Computed values

Calculations on the (101) surface of alpha-cristobalite silicon(IV) oxide (8.2 Å slab) with WC yield an electron affinity of 2.8 eV. As measured, SiO2 (amorphous) has an electron affinity of 0.9 eV (298 K).

With DFT (PBEsol), we obtain for the (110) surface of Cs3CoH6 in Fm-3m (12.4 Å slab) an electron affinity of 1.4 eV.